DFT results

Fe4CoPdNi2 [P4/mmm]
functional: EAM (force field)
remark: doubtful: it relaxed to a cell whose proportions differ from the given one's by over 8%
wavenumber of the lowest-lying optical phonon at the Brillouin zone centre (negative if imaginary): 76.35 cm-1

O4 Sn1 Te1 [Cmmm, no. 65]
functional: GGA-PBEsol
remark: doubtful
wavenumber of the lowest-lying optical phonon at the Brillouin zone centre (negative if imaginary): -54.22 cm-1